Calculated properties

Formula; Space group; Functional; Bulk modulus [GPa]
ReNa₃O₄; I-42m; MACE-MPA-0 (machine-learned potential); 42
Cu₄BaP₂; Cmmm; PBEsol; 80